Computed values

Q: What does HSE06-D3(BJ)//r2SCAN+rVV10 give for the reaction Si-H* + MoO2Cl2 → Si-Cl* + MoHO2Cl (ligand's swap with surface hydrogen) on H-saturated Si(100)-(2×1) dimer surface, one H per dimer atom (1.18 nm² simulation cell) (remark: not checked against measurements)?
A: The E_a (relative to the adsorbed state) is 0.95 eV, the transition-state energy relative to the separated reactants is 0.31 eV, the reverse activation energy from the adsorbed products is 0.56 eV and the energetic span of the reaction path, desorption included (largest rise from any state to a later one) is 1.05 eV.

Q: What does RPBE//r2SCAN+rVV10 give for the reaction O-SiMe3* + H2O2 → O-SiMe2(OMe)* + H2O (oxidant's insertion; following O-H* + SiMe3(NMe2) → O-SiMe3* + HNMe2; the grafted Si is bonded to one O of the surface) on low-cristobalite SiO2(101) with 4.9 single silanol groups per square nanometre (1.63 nm² simulation cell) (remark: not checked against measurements)?
A: The E_a (relative to the adsorbed state) is 1.48 eV, the transition-state energy relative to the separated reactants is 1.18 eV and the reverse activation energy from the adsorbed products is 4.68 eV.